First-principles data

crystal  space group  case  method  remark  ionisation energy [eV]
sodium lithium zinc telluride NaLiZnTe2  P3m1  (11-20) surface plane, 13.3 Å slab  MS-B86bl  -  4.9
W2Mo3S2Se8  -  sheet  r²SCAN+D3(BJ)-ATM  -  5.6
potassium barium antimonide KBaSb  F-43m  (110) surface plane, 8.6 Å slab  HISS  -  3.4
francium copper oxide FrCuO  Cmcm  (100) surface plane, 6.1 Å slab  MS0  -  2.0
CsCaSbCl6  P312  (11-20) surface, 14.0 Å film  PBEsol+D3(BJ)  -  6.7
Ga3BNAs3  Cm  (010) surface plane, 9.1 Å slab  r²SCAN  -  5.1
Mg2SeI2  -  neutral Se vacancy (V(Se)) in a sheet, periodic cell with 35 atoms  HSE12s  -  5.0
InAl2As3  Cc  (010) surface, 12.3 Å film  AM05  -  5.0
Cd2Hg2STe3  R3m  (11-20) surface, 6.7 Å film  r²SCAN  -  5.4
MgCdSSe  P3m1  (11-20) surface plane, 8.3 Å slab  PBEsol  -  6.2
EuAuAs  P63/mmc  (11-20) surface, 4.4 Å film  HISS  -  4.4
NbSe2Cl2  P-1  isolated sheet, 2 layers thick  BEEF-vdW  -  5.5
potassium mercury selenide KHgSe  -  film, in (001) orientation,, thickness: approx. 7 Å, indexing: ordered cell, substitution: Cs for outermost K  HSE06@PBE  -  2.7
Rb3HCl2  -  film, in (11-20) orientation,, roughly 9 Å in thickness, a {110} face of the cubic parent, outermost rubidium substituted with potassium  HSE06  -  4.5
NaLi4NBr2  R-3m  (11-20) surface plane, 3.8 Å slab  r²SCAN  -  3.2
Sr2SnI6  C2/m  sheet, 2 layers  HISS+SOC  -  6.7
lanthanum ruthenium aluminum oxide La2RuAlO6  R-3  (11-20) surface plane, 8.3 Å slab  r²SCAN  -  4.4
Sn4GeS5Se5  -  neutral S vacancy (V(S)) (site 2 of 5) in a sheet, periodic cell with 30 atoms  HSE06  doubtful  6.6
cadmium tin selenide CdSn4Se5  I4/m  (100) surface plane, 9.3 Å slab  r²SCAN  -  4.5
HfZrS3Se  C2/m  isolated sheet, 5 layers thick  rVV10  -  6.1
barium magnesium oxide BaMgO2  Pnma  (001) surface plane, 12.0 Å slab  PBEsol  -  4.9
ordered MgS0.8Se0.2  I4/mmm  (100) surface plane, 7.4 Å slab  SG4  -  4.5
CaBi2O4  R-3m  sheet, 1 layer  sX-LDA  -  5.1
calcium sulfide Ca6S5  C2/m  (010) surface plane, 6.0 Å slab  SOGGA  -  3.4
magnesium beryllium selenide MgBe2Se3  Cc  (010) surface plane, 11.5 Å slab  revTPSS  -  5.9
potassium gold carbide KAuC2  P4/mmm  (110) surface plane, 9.0 Å slab  BEEF-vdW  -  5.1
KInSbH  R3m  (11-20) surface plane, 13.6 Å slab  MS-PBEl  -  3.9
Ga4Se3Te3  Cm  (010) surface, 8.1 Å film  PBEsol  -  5.4
Ag2InGaSe2Te2  C2  (100) surface, 6.2 Å film  HSE06  doubtful: the cells may differ in a second way, such as a distortion that only some of them made, so their differences needn't come from the stated change  5.8
CrPS3Te  C2/m  isolated sheet, 2 layers thick  r²SCAN  -  6.1
ordered Cd0.6Zn0.4S  -  film, in (100) orientation,, roughly 8 Å in thickness, a {110} face of the cubic parent, outermost sulfur substituted with tellurium  LDA  -  5.1
Si4CGe3  P3m1  (11-20) surface plane, 7.4 Å slab  r²SCAN+rVV10  -  5.1